Calculated properties

Task: estimate the HSE06 result for ZrFe2Al [Immm] (remark: doubtful: the cells may be in different spin or electronic states, so their differences needn't come from the stated change).
Answer: volume per atom 15.7 Å³/atom

Task: estimate the PBEsol result for SrRu2Ge2 [Fddd].
Answer: volume per atom 20.0 Å³/atom